DFT results

P21/c ZrO$_2$ with 12.5% of the cations replaced by Al, charge-balanced by O vacancies at 3.12% site concentration, no applied stress, one SQS realization with cell contents Zr$_{28}$Al$_4$O$_{62}$ by DFT-LDA (remark: not checked against measurements) => smallest pseudocubic lattice constant 5.023 Å, intermediate pseudo-cubic cell parameter 5.140 Å, largest of the three pseudocubic cell lengths 5.203 Å